| crystal | symmetry | system | functional | remark | result |
|---|---|---|---|---|---|
| Cd2MnS3 | P63mc | (11-20) biaxial strain, ε = +2% | HSE | not the ground state | largest on-site spin moment 4.549 Bohr magnetons; ΔE vs. the undeformed cell 5.185 meV atom⁻¹; mean biaxial stress (tension positive) 1.715 GPa |
| MnScAlS2Se2 | P1 | - | LDA | - | largest on-site spin moment 4.466 Bohr magnetons |
| Gd3Cu2AgO6 | C2/m | - | DD-RSH-CAM | - | largest on-site spin moment 6.981 Bohr magnetons |
| MnSnN2 | I-42d | - | HSE | not the ground state | largest on-site spin moment 4.281 Bohr magnetons |
| PbReF6 | R-3 | - | GGA-PBEsol | - | largest on-site spin moment 1.700 Bohr magnetons |
| VGaF6 | R-3 | (0001) in-plane biaxial strain of +2.25%, no out-of-plane cell relaxation | GGA-PBEsol | - | largest on-site spin moment 1.616 Bohr magnetons; ΔE vs. the undeformed cell 2.048 meV atom⁻¹; mean biaxial stress (tension positive) 1.147 GPa |
| BaIrPdO6 | P312 | (0001) biaxial strain, ε = -2.4% | r2SCAN+SOC | - | largest on-site spin moment 1.312 Bohr magnetons; magnitude of the largest atomic orbital magnetic moment 0.053 Bohr magnetons |
| Sr2FeNbO6 | Fm-3m | - | HSE | not the ground state | largest on-site spin moment 4.183 Bohr magnetons |